Task: estimate the one-shot HSE06 on r²SCAN+rVV10 orbitals and geometries result for a vacuum-separated ZrO2 (010) slab containing 3 cation planes and constructed from the non-centrosymmetric orthorhombic structure (space group Pca2_1) (polar axis along c, clean surfaces) (remark: not checked against measurements; it may have no barrier to the lower form; only metastable; the k-mesh can miss a band edge).
Answer: ionisation energy on the higher-vacuum-level side 8.10 eV, ionisation energy on the lower-vacuum-level side 7.78 eV, electron affinity of the surface with the higher vacuum level 3.19 eV, EEA on the low-vacuum-level side of the slab 2.86 eV and calculated electronic band gap (counting any surface states) 4.92 eV

Task: estimate the HSE06 on r²SCAN+rVV10 geometries result for a vacuum-separated Hf0.5Zr0.5O2 (101) slab containing 4 cation planes and constructed from the non-centrosymmetric orthorhombic structure (space group Pca2_1) (polarization along the c axis, alternating Hf/Zr layers, per 37 Å² surface cell: 3 adsorbed H2O per side, 1 H⁺ moved from the positive to the negative side) (remark: not checked against measurements; sensitive to the arrangement of H; the k-mesh can miss a band edge).
Answer: surface ionization energy at the positive end of the polarization 7.69 eV, ionisation energy at the polarisation's negative face 6.45 eV, electron affinity of the positive polar surface 2.13 eV, E_vac − E_CBM at the negative polar face 0.89 eV and calculated electronic band gap (counting any surface states) 5.55 eV

Task: estimate the HSE06 on r²SCAN+rVV10 geometries result for a freestanding (110)-oriented tetragonal HfO2 (P42/nmc) thin film with a thickness of 6 cation layers (indices referred to a 3.6 × 3.6 × 5.2 Å cell, 1 O adsorbed as peroxide per 26 Å² surface cell on each side) (remark: not checked against measurements; it may have no barrier to the lower form; only metastable; the k-mesh can miss a band edge).
Answer: mean IE of the two faces 8.30 eV, EA (average of both surfaces) 2.63 eV and calculated electronic band gap (counting any surface states) 5.67 eV